Calculated properties

Formula	Case	Theory	Remark	Result
an O vacancy near the interface of amorphous HfO2 on amorphous In3GaZn2O8	6.4 Å into the amorphous In3GaZn2O8 from interface 1, at a site bonded to 1 Ga + 2 In + 1 Zn, Fermi level at the VBM of amorphous In3GaZn2O8, against O2 molecules	HSE06	one site in one model; a lower structure may be missing; not checked against measurements	E_f (q = +2) -2.23 eV
one added water molecule (whole or as two hydroxyls) in amorphous In-Ga oxide (In:Ga = 1:1)	at a site beside a void where it rests at charge 0 as two hydroxyls, with O bonded to Ga at 1.87 Å, In at 2.08 Å, and O bonded to Ga at 2.03 Å, In at 2.17 Å, Fermi level at the conduction band minimum, against water vapour	DD-PBE0	a learned potential made the glass; not checked against measurements, and a related check on crystals missed; without dispersion; one site in one model	E_f (q = 0) -0.61 eV
C2 adsorbed on Mo(110) precovered with 10.7 O per nm²	1.12 nm² cell	rev-vdW-DF2	this method missed its lab check on clean surfaces; the layer rearranges into a higher form than its reference, and a lower one may exist; the layer has a lower arrangement that the search missed	E_f (vs. CH4(g), H2(g)) 3.55 eV; change in E_ads with respect to the pristine surface (positive = less strongly bound) 1.95 eV
interstitial O in amorphous Ga-Zn oxide (Ga:Zn = 1:5)	at a site where it rests at charge 0 as a peroxide ion, with O bonded to Zn at 2.01 Å, Zn at 2.05 Å, Zn at 2.08 Å, and O bonded to Zn at 2.00 Å, Zn at 2.14 Å, Fermi level at the conduction band minimum, against ½O2	r²SCAN	a learned potential made the glass; not checked against measurements, and a related check on crystals missed; one site in one model	E_f (q = 0) 0.51 eV
SiH3SiH2 on Ir(111) with 11.6 preadsorbed F atoms per nm²	slab cell with a surface area of 1.03 nm²	optB88-vdW//rev-vdW-DF2	the same calculation in rev-vdW-DF2 missed its lab check on clean surfaces; a bond is so stretched that an adsorbate may be little more than its pieces	E_f (vs. SiH4(g), H2(g)) -3.16 eV
NH2 adsorbed on NH-precovered Ru(0001) with 5.9 NH per nm²	slab cell with a surface area of 1.02 nm²	optB88-vdW//rev-vdW-DF2	the same calculation in rev-vdW-DF2 missed its lab check on clean surfaces; the layer rearranges into a lower form than its reference	E_f (vs. NH3(g), H2(g)) -0.55 eV; change in E_ads with respect to the pristine surface (positive = less strongly bound) 0.18 eV
COH* on Al-terminated RuAl(100)	-	r2SCAN+rVV10//rev-vdW-DF2	the same calculation in rev-vdW-DF2 missed its lab check	E_form (ref. CH4(g), H2O(g), H2(g)) 2.97 eV
Rh(CH2CHCH2) on Rh(111) with 11.9 preadsorbed O atoms per nm²	slab cell with a surface area of 1.01 nm²	optB88-vdW//rev-vdW-DF2	the same calculation in rev-vdW-DF2 missed its lab check on clean surfaces; the layer rearranges into a higher form than its reference, and a lower one may exist	formation energy with Rh(s), CH4(g) and H2(g) as reference states 3.15 eV; change in E_ads with respect to the pristine surface (positive = less strongly bound) 0.15 eV
CH3N(CH3)CH2CHN(CH3)CH3* on Si-terminated NiSi2(111)	-	r2SCAN+rVV10//rev-vdW-DF2	the same calculation in rev-vdW-DF2 missed its lab check	E_form (ref. CH4(g), NH3(g), H2(g)) 5.30 eV
Cl_O in low-density a-InGaZnO4 (5.24 g/cm³)	EF at CBM, vs. ½Cl2 and ½O2, original O-site coordination: 1 Ga (1.82 Å) + 2 In (2.15, 2.19 Å)	r²SCAN	a learned potential made the glass; not checked against measurements; one site in one model; in a larger cell the conduction band may take its electrons; includes a lasting rearrangement of the glass	E_f (q = -1) 2.31 eV
one N atom replacing one O atom in a-In2O3	O site with O–In bonds of 2.04, 2.05 and 2.10 Å before defect formation, εF at the CBM, μ = ½E(N2) and ½E(O2)	DD-PBE0	a learned potential made the glass; not checked against measurements, and a related check on crystals missed; one site in one model; may include the glass's own relaxation	E_f (q = +1) 4.61 eV; E_f (q = -1) 3.91 eV
Mo(NH3)(PF3)5/β-Mo2N(001) (mixed Mo/N termination)	-	r2SCAN+rVV10//rev-vdW-DF2	the same calculation in rev-vdW-DF2 missed its lab check	formation energy referenced to solid Mo and gas-phase HF, PH3, NH3 and H2 -12.23 eV
N vacancy near the Si3N4/polar-Al0.25Ga0.75N interfaces	4.0 Å inside the a-Si3N4 layer, measured from interface 2 with the N-face (000-1) of Al0.25Ga0.75N, site bonded to 3 Si atoms, with the Fermi level at the Al0.25Ga0.75N VBM and the N2 molecule as the chemical-potential reference	HISS	one site in one model; not checked against measurements	E_f (q = +2) -3.03 eV; E_f (q = +1) -1.07 eV; E_f (q = 0) 3.23 eV
SiCl2OCH(CH3)2/C54-TiSi2(131) (Si/Ti-terminated, axis convention a < b < c)	-	r2SCAN+rVV10//rev-vdW-DF2	the same calculation in rev-vdW-DF2 missed its lab check; some starts fell apart, so it may be short-lived	formation energy referenced to gas-phase CH4, H2O, SiH4, HCl and H2 -2.65 eV
SiClN(C(CH3)(NCH3))(CH3) adsorbed on Ni/Si-terminated NiSi(010) (axes b < a < c)	-	r2SCAN+rVV10//rev-vdW-DF2	the same calculation in rev-vdW-DF2 missed its lab check; some starts fell apart, so it may be short-lived	formation energy referenced to gas-phase CH4, NH3, SiH4, HCl and H2 1.12 eV
a-In-Ga-O (In:Ga = 1:5) containing an Cl_i defect	site with chloride when q = -1, Cl–In and Cl–Ga bond lengths 2.55 and 2.65 Å respectively, n-type limit with EF at the CBM, vs. 1/2 Cl2	DD-PBE0	a learned potential made the glass; not checked against measurements; one site in one model	E_f (q = -1) -1.05 eV